Calculated properties

DFT (PBEsol) predicts that La4CoBi2 [Cmmm] has an enthalpy of formation of -0.64 eV atom⁻¹.
DFT (PBEsol) predicts that Sn-site In in CrRh2Sn [I4/mmm] (1/8 substitution) has an average DOS within approximately ±0.4 eV of the Fermi level of 0.603 states/eV per atom, a spin polarization P close to the Fermi level of 0.76 %, a net μ_spin per cell of 0.150 Bohr magnetons and a maximum site-projected spin moment of 2.694 Bohr magnetons.
r²SCAN+D3(BJ) gives Te-site Sb (site 2 of 2) in Pt3SSe3Te2 [Cm] (1/12 substitution) a ΔE_sub of -0.06 eV.
r²SCAN+rVV10 predicts that a (100)-oriented CrKNa2O4 surface [I-42m] (film thickness 5.7 Å) (remark: doubtful: it includes the strain energy of another functional's geometry) has a surface energy per unit area of 0.57 J m⁻².
r2SCAN meta-GGA gives In-site Al in C2InSnTi4 [P-6m2] (1/4 substitution) a ΔE_sub of 0.10 eV.
r2SCAN meta-GGA predicts that In3S4 [P-1] has a cell parameter a of 3.841 angstrom, a length of lattice vector b of 6.546 angstrom and a unit-cell parameter c of 7.274 angstrom.
r2SCAN meta-GGA predicts that Hf substituting for Nb (3-fold site) in Nb4GaC3 [P63/mmc] (4.17% Hf) has a cell parameter a of 3.155 angstrom, a unit-cell parameter c of 24.00 angstrom, a ⟨d⟩ from the doped site to its 3 NNs of 2.224 angstrom and a ΔV_atom/V_atom of 0.363 %.
r2SCAN meta-GGA gives the neutral Pt vacancy in MoPtRh [I4mm] (27-site supercell) an average DOS within approximately ±0.4 eV of the Fermi level of 0.785 states/eV per atom.
PET-OMat-S (machine-learned potential) predicts that SnZr4 [Imma] has a bulk modulus of 93 GPa.
r2SCAN meta-GGA gives Cd substituting for Na in NaGaCl4 [P212121] (1 in 4) (remark: doubtful) a net μ_spin per cell of 1 Bohr magnetons and a maximum site-projected spin moment of 0.387 Bohr magnetons.
SCAN+rVV10 gives a 2D form of PtS3Se7Sn4 [Cm] (1L) (remark: doubtful) a VBM depth below vacuum of 6.27 eV.
PET-MAD-S 1.6+D3(BJ) (machine-learned potential) predicts that Sn-site Si in Ag2MgSnTe4 [I-4] (1/5 substitution) has a ΔE_sub of 0.41 eV.
r2SCAN meta-GGA gives CrTa5 [Cmmm] a cell parameter a of 4.613 angstrom, a length of lattice vector b of 13.70 angstrom, a unit-cell parameter c of 3.225 angstrom, a mass density of 15.59 g/cm^3, a ⟨dNN⟩ of 2.738 angstrom and a shortest nearest-neighbor distance of 2.657 angstrom.
TASK gives Lu-site Dy in fergusonite LuNbO4 (25% Dy substitution) a net μ_spin per cell of 5 Bohr magnetons and a maximum site-projected spin moment of 4.802 Bohr magnetons.
r2SCAN meta-GGA predicts that a (100)-oriented ClOTb surface [P4/nmm] (film thickness 3.9 Å) has a maximum site-projected spin moment of 5.841 Bohr magnetons.
TASK gives Te-site vanadium in Na2O6SiTe [R3] (1/4 substitution) a net μ_spin per cell of 0.995 Bohr magnetons and a maximum site-projected spin moment of 0.173 Bohr magnetons.
HSE06 hybrid DFT gives SiTi2 [I4/mcm] a calculated electronic band gap of 0.00 eV.
r2SCAN meta-GGA gives CrN7Zr6 [R-3m] a cell parameter a of 3.210 angstrom and a unit-cell parameter c of 54.55 angstrom.
HSE06 hybrid DFT predicts that Cu4La5Zn [P4/mmm] has an average DOS within approximately ±0.2 eV of the Fermi level of 0.706 states/eV per atom.
HSE12s gives the (110) surface of Ag2GeS2Se [Cmc21] (6.0 Å film) a VBM depth below vacuum of 6.54 eV.
r2SCAN meta-GGA predicts that a film with its surfaces parallel to the (101) planes of PtTe (roughly 14 Å in thickness, outermost Te sites occupied by S) has an electron affinity χ of 5.27 eV.
r2SCAN meta-GGA predicts that the (100) surface of Rb2NiBr5 [I4mm] (18.6 Å film) has a surface energy per unit area of 0.14 J m⁻².
DFT (PBEsol) predicts that CdGd3Pd3Sn2 [Amm2] has an enthalpy of formation of -0.88 eV atom⁻¹.
HSE06 hybrid DFT gives CsRb3Pd2H4 [Amm2] a mass density of 3.989 g/cm^3, a ⟨dNN⟩ of 2.235 angstrom, a cell parameter a of 6.216 angstrom, a length of lattice vector b of 6.223 angstrom, a unit-cell parameter c of 13.05 angstrom and an average bond length from Cs to its 5 closest atoms of 3.103 angstrom.
r2SCAN meta-GGA predicts that the neutral W vacancy (site 1 of 4) in ordered TaW4.5Mo0.5 [I4/mmm] (24-site supercell) has an average nearest-neighbor outward relaxation at the defect site of -0.042 angstrom and a largest atomic shift in the host crystal of 0.116 angstrom.
HSE06 hybrid DFT gives L12 TiPt3 [Pm-3m] an average DOS within approximately ±0.4 eV of the Fermi level of 0.328 states/eV per atom.
DFT (PBEsol) gives As-site Sn (site 2 of 2) in As5Ca8S [I-4] (1/10 substitution) an average DOS within approximately ±0.4 eV of the Fermi level of 0.138 states/eV per atom.
HSE06 hybrid DFT predicts that Ca2NbN3 [C2/c] has a hole effective mass mh* harmonically averaged over directions of 0.559 mₑ.
HSE06 hybrid DFT predicts that MnTa2W [Pmma] has a bulk modulus of 254 GPa.
DFT (PBEsol) gives Pt9TiZr2 [P-3m1] a cell volume per atom of 15.6 A^3/atom.
PET-OMat-S (machine-learned potential) predicts that Hf4ZrC5 [I4/mmm] has a bulk modulus of 231 GPa.
HSE06 hybrid DFT gives Ta substituting for W in WZnAl2 [I-4m2] (1 in 9) a ΔE_sub of -0.22 eV.